Simulation summary

According to HSE06 on r2SCAN geometries, an O atom (bonded to 1 In and 2 Zn; 2.97 Å from the defect) at an O vacancy holding one H (charge -1; as H on metal; the missing O was bonded to 1 In, 1 Ga and 1 Zn; nearest metals In at 1.6 Å, Ga at 1.7 Å, Zn at 2.5 Å, Zn at 2.7 Å and Ga at 3.7 Å) in amorphous-phase InGaZnO4 (remark: such values missed their lab check; a learned potential made the glass; metals trap two of the electrons, and in HSE06 such forms are almost never as stable as charge +1; the sign means little, as η is near 1) has a ¹⁷O quadrupole coupling C_Q (eQV_zz/h) of 4.87 MHz.